When the etch step (*O)ZrF3 + HCl(g) → *OH + ZrClF3(g) (HCl breaking the last Zr-O back bond; once the site has reacted with 2 HF; Zr in place of the reacting Si atom; the site also has a dative bond to *OH) on α-cristobalite SiO2(101) surface with 4.9 single silanols/nm² (1.63 nm² cell) is calculated with RPBE//r2SCAN+rVV10 (remark: not checked against measurements), the initial-state adsorption energy Ead (negative for binding) is 0.25 eV, the net energy change from isolated reactants to isolated products is 0.09 eV, the E(separated products) − E(separated reactants) at the best site found is 0.03 eV, the reaction energy from separated reactants to adsorbed products is 0.23 eV and the desorption energy E_des of the volatile product is -0.14 eV.
When the etch step *AlCl + HCl(g) → *AlCl-Cl + H (on 1 O) (HCl splitting its H-Cl bond) on chlorinated α-Al2O3(0001) surface with 5.1 terminal Cl/nm² and 5.1 bridging OH/nm² (1.37 nm² cell) is calculated with RPBE//r2SCAN+rVV10 (remark: not checked against measurements), the initial-state adsorption energy Ead (negative for binding) is 0.39 eV, the E_rxn (product minus isolated reactants) is 0.71 eV and the lowest-energy-product ΔE for the same dissociation, from separated reactants, bonding may differ from the equation is 0.60 eV.
We ran HSE06-D3(BJ)//r2SCAN+rVV10 on the etch step (*Ge)2(*SiH)Ge• + CCl4(g) → (*Ge)2(*SiH)GeCl + CCl3(g) (the dangling bond taking Cl from CCl4) on (100) surface of Si0.5Ge0.5 in the 2×1 reconstruction with one H at each end of every dimer (1.22 nm² cell) (remark: not checked against measurements; one random arrangement of the alloy) and found that its initial-state adsorption energy Ead (negative for binding) is -0.38 eV, its net energy change from isolated reactants to isolated products is -0.96 eV, its reaction energy from separated reactants to adsorbed products is -1.24 eV and its desorption energy E_des of the volatile product is 0.28 eV.
We ran HSE06-D3(BJ)//r2SCAN+rVV10 with a CCSD(T) cluster correction on the etch step (*N)2(*NH)Si(OCH3) + HCl(g) → (*N)2SiCl(OCH3)···*NH2 (HCl adding across the Si-N back bond (to *NH)) on (0001)-oriented β-Si3N4 covered by NH2 and NH species at respective areal densities of 6.0 and 6.0 per nm² (1.50 nm² cell) (remark: not checked against measurements; a proton is already shared or passed in the adsorbed state) and found that its initial-state adsorption energy Ead (negative for binding) is -0.93 eV.
We ran HSE06-D3(BJ)//r2SCAN+rVV10 with a CCSD(T) cluster correction on the etch step (*Si)(*SiH)2Si• + BCl3(g) → (*Si)(*SiH)2SiCl + BCl2(g) (the dangling bond taking Cl from BCl3) on H-terminated Si(110) (one H per surface Si atom) (1.25 nm² cell) (remark: not checked against measurements) and found that its initial-state adsorption energy Ead (negative for binding) is -0.33 eV, its net energy change from isolated reactants to isolated products is 0.86 eV, its reaction energy from separated reactants to adsorbed products is 0.60 eV and its desorption energy E_des of the volatile product is 0.26 eV.
We ran rev-vdW-DF2//r2SCAN+rVV10 on the reaction PH3(g) → PH2* + H* (dissociative adsorption; PH2 goes to the Ga atom and H to the N atom) at two top atoms that face each other across a trough (bare Ga and bare N) on clean GaN(10-10) (1.32 nm² cell) (remark: not checked against measurements) and found that its pre-reaction adsorption energy, negative when bound is -0.92 eV and its energy change on going from the separated reactants to the product is -1.71 eV.
We ran ωB97M-V//r2SCAN+rVV10 on the reaction GeH3SiH3(g) + H* → GeH3* + SiH4(g) (exchange with a surface group; the molecule's Ge atom gives one of its own H atoms to the leaving group, and takes the surface's) at a surface Ge atom on H-covered Ge(110) (1.36 nm² cell) (remark: not checked against measurements) and found that its pre-reaction adsorption energy, negative when bound is -0.31 eV, its E(separated products) − E(separated reactants) is -0.41 eV, its reaction energy from separated reactants to adsorbed products, before desorption is -0.59 eV and its desorption energy of the gas-phase product is 0.18 eV.
When the reaction O-H* + In(acac)3 → O-In(acac)2* + Hacac (first ligand exchange) on hydroxylated β-Ga2O3(010), with 5.8 terminal OH and 5.8 bridging OH per nm² (1.37 nm² cell) is calculated with HSE06-D3(BJ)//r2SCAN+rVV10 (remark: not checked against measurements; a bond of the adsorbed molecule has already changed), the pre-reaction adsorption energy, negative when bound is -2.14 eV.
When the reaction MoF6 → MoF5* + F* (dissociative adsorption) on clean Ta(110) (1.23 nm² cell) is calculated with RPBE//r2SCAN+rVV10 (remark: not checked against measurements; the path was followed in a higher electronic state), the pre-reaction adsorption energy, negative when bound is -2.38 eV.
We ran rev-vdW-DF2//r2SCAN+rVV10 on the reaction AlCl3(g) → AlCl2* + Cl* (dissociative adsorption; AlCl2 goes to the In atom and Cl to the N atom) at two bonded surface atoms (bare In and bare N) on adsorbate-free InN(11-20) (1.40 nm² cell) (remark: not checked against measurements) and found that its pre-reaction adsorption energy, negative when bound is -3.40 eV and its energy change on going from the separated reactants to the product is -0.80 eV.
When the reaction O-Hf(NEtMe)3* + H2O → O-Hf(NEtMe)2(OH)* + HNEtMe (co-reactant's ligand exchange; following O-H* + Hf(NEtMe)4 → O-Hf(NEtMe)3* + HNEtMe; the grafted Hf is bonded to two O and one OH of the surface) on OH-terminated amorphous HfO2 (6.7 OH/nm²) (1.19 nm² cell) is calculated with r2SCAN+rVV10 (remark: not checked against measurements; one patch of a glass that a learned potential made; the reference surface relaxed to a lower form), the pre-reaction adsorption energy, negative when bound is -0.84 eV, the E(separated products) − E(separated reactants) is -0.45 eV, the E(separated products, best site found) − E(separated reactants) is -0.61 eV, the reaction energy from separated reactants to adsorbed products, before desorption is -1.19 eV and the desorption energy of the gas-phase product is 0.74 eV.